Task: estimate the r²SCAN result for interstitial N (N_i) in corundum (Al2O3) (N↑ − N↓ equivalent to 0 μB at q = +3 and 1 μB at q = +2) (remark: the same atoms are lower as another defect; this method missed its lab check).
Answer: (+2/+3) triple donor level above the valence band 0.46 eV and (+2/+3) triple donor level below the conduction band 6.69 eV

Task: estimate the r²SCAN result for an O atom (bonded to 4 Zn; 2.95 Å from the defect) at an O vacancy holding one H (charge +1; as H on metal; the missing O was bonded to 1 In and 3 Zn; nearest metals Zn at 1.7 Å, Zn at 2.2 Å, In at 2.2 Å, Zn at 2.5 Å and Zn at 3.2 Å) in amorphous In-Zn oxide (In:Zn = 1:3) (remark: such values missed their lab check; a learned potential made the glass).
Answer: ¹⁷O C_Q 1.33 MHz and asymmetry parameter η of the electric field gradient tensor 0.81

Task: estimate the RPBE//rev-vdW-DF2 result for c-CH2CH2CH2CHCHCH on Ti5Si3(0001) with mixed Si/Ti termination (remark: the same calculation in rev-vdW-DF2 missed its lab check; the program warned about an electronic state).
Answer: formation energy relative to CH4(g) and H2(g) 5.94 eV

Task: estimate the HSE06 ΔSCF on r2SCAN geometries result for a Zn atom (neighbours O at 1.92, 1.96, 2.06, 2.23 and 2.23 Å; nearest metal Ga at 2.92 Å) in amorphous InGaZnO_x (In/Ga/Zn molar ratio 3/1/1) (defect-free quenched configuration #7) (remark: not checked against measurements; a learned potential made the glass).
Answer: Zn 2p core-level binding energy shift relative to the Zn average in the defect-free film 0.33 eV

Q: What does r2SCAN ΔSCF give for a Ga atom (with a share of the trapped electrons; neighbours O at 1.85, 1.90 and 1.91 Å; nearest metal Ga at 2.38 Å; 1.56 Å from the defect) at an O vacancy holding one H (charge -1; as H on metal; the missing O was bonded to 2 In and 2 Ga; nearest metals Ga at 1.6 Å, Ga at 1.7 Å, In at 2.5 Å, In at 2.9 Å and In at 3.5 Å) in amorphous In-Ga-Zn oxide (In:Ga:Zn = 3:2:1) (remark: not checked against measurements; a learned potential made the glass; metals trap two of the electrons, and in HSE06 such forms are almost never as stable as charge +1; includes a lasting rearrangement of the glass; without the cell's charged background, about 0.2 eV higher per unit of positive charge)?
A: The Ga 2p core-level binding energy shift relative to the Ga average in the defect-free film is -0.57 eV.

Task: estimate the DD-r2SCAN result for Be on Ga's site next to Mg on Ga's site in wurtzite GaN (P63mc) (net spin 1 μB at charge -1 and 0 μB at charge -2) (remark: the pair isn't bound at some charges; such values missed their lab check).
Answer: vertical PL energy, conduction band electron captured by the defect at q = -1 1.74 eV and vertical absorption energy for exciting a valence band electron to the defect at charge -1 1.95 eV

Q: What does r2SCAN+rVV10 give for a loss peak (mostly the O-H stretch of weakly hydrogen-bonded OH bonded to Si; the lower in wavenumber of 2 such) in the infrared difference spectrum (after less before, reacting groups only, field normal to the surface, 20 cm-1 line width) of the step O-H* + SiMe3Cl → O-SiMe2Cl* + CH4 on α-cristobalite SiO2(101) with a single-silanol density of 4.9 nm⁻² (1.6 nm² surface cell) (remark: such values missed their lab check in r2SCAN+rVV10; the product may have lower forms)?
A: The harmonic wavenumber is 3692 cm^-1.

Q: What does r2SCAN on HSE06 geometries give for Ga on Zr's site next to Ti on Zr's site in monoclinic ZrO2 (P21/c) (charge 0, spin 1/2, about C1 symmetry, nucleus: Ti with 7 O at 1.85 to 2.48 Å, part of the defect, 1.96 Å from the atom with the most spin) (remark: not checked against measurements; a lower, rearranged state exists)?
A: The ⁴⁷Ti QCC is 24.4 MHz.

Task: estimate the ωB97M-V/C-PCM//B3LYP-D4 result for the aqueous cleavage of the W-O bond of WO2(OH)-OWO2OH (a cluster model of WO3) by H3PO4 (4 further explicit waters, etchant at 1 mol/L, a path on which the metal first binds the new group) (remark: this method missed its lab check; the vibrations don't confirm a saddle; includes the metal's uptake of water; the metal may hold too few waters; forms with a further bridge, which can be much lower, were left out).
Answer: free energy of the W–O bond-forming transition state TS1 relative to the isolated reactants at 25 °C -52.2 kJ mol⁻¹

Task: estimate the ωB97X-D3(BJ) result for the Rh(CH2CHCH2)3 + CH3CH2OH → Rh(CH2CHCH2)2(CH3CH2O) + CH3CHCH2 protolysis transition state in the gas phase (singlet PES).
Answer: distance between the Rh and C atoms of the bond being broken 2.30 Å, Mayer bond order of the breaking Rh–C bond 0.71, distance between the H and O atoms of the bond being broken 1.27 Å, Mayer bond order of the breaking H–O bond 0.36, distance between the Rh and O atoms of the bond being made 2.12 Å and Mayer bond order (MBO) of the Rh–O bond being formed 0.40

Q: What does HSE06 at r2SCAN's lattice give for a B–Si defect pair (BAl–SiAl) in 2H-AlN (charge 0, C1 symmetry, local vibrational mode: the 3rd highest of 3, mostly of atoms other than the defect's B and Si, in a phonon gap) (remark: its lab check passed, but had no case like this)?
A: The harmonic wavenumber is 601 cm^-1.

Task: estimate the rev-vdW-DF2 with HSE06 band edges result for interstitial H in InAl3P4 (P-43m) (an ordered alloy, with the pure elements as reservoirs) (remark: a lower state may be missing; not checked against measurements).
Answer: defect formation energy E^f for a mid-gap Fermi level 1.34 eV and favored charge state for the Fermi level at the gap center 1 e

Q: What does r2SCAN+rVV10 give for the band of the in-plane vibration of H bonded to three Mo (the higher in wavenumber of 2 such; one mode per cell) at the reacting site before the step Et* + H* → C2H6 (earlier: C2H6 dissociates at a bond to H) on bare Mo(110) (1.1 nm² cell) (remark: not checked against measurements)?
A: The out-of-plane IR intensity per cell is 0.1 km/mol.

Q: What does harmonic transition-state theory on optB88-vdW//rev-vdW-DF2 give for the reaction Ru(CO)4* → Ru(CO)3* + CO* on Ru/Si-terminated CsCl-type RuSi(110) precovered with 10.3 H per nm² (0.97 nm² cell) (remark: the same calculation in rev-vdW-DF2 missed its lab check on clean surfaces' barriers; the layer rearranges into a higher form than its reference, and a lower one may exist; it may split as it lands; only an estimate, as no saddle converged; may be too fast, as any rise to the separated fragments isn't counted)?
A: The log10 of the forward rate coefficient in s⁻¹ at 200 °C is 9.7, the log10 of the forward rate coefficient in s⁻¹ at 300 °C is 10.2 and the log10 of the forward rate coefficient in s⁻¹ at 400 °C is 10.5.

Task: estimate the HSE06 result for Nb on the Ga site (NbGa) in cubic ordered Ga0.875Al0.125As (No. 216) (atomically ordered alloy, substitution at the 4a Wyckoff site, 4 neighbouring As atoms, average site–As distance 2.46 Å).
Answer: most positive stable charge state 1 e and lowest stable charge state 0.00 e

Task: estimate the LAK on r2SCAN geometries result for 7.6×10²⁰ cm⁻³ Tl-doped SiC (polytype 3C, F-43m, C-site dopant fraction 1.56%) (periodic neutral impurities, r2SCAN lattice of the undoped host, spin-orbit coupling neglected) (remark: not checked against measurements; one dopant per cell can't show mixed charge states).
Answer: host-band free-carrier count per dopant 0.00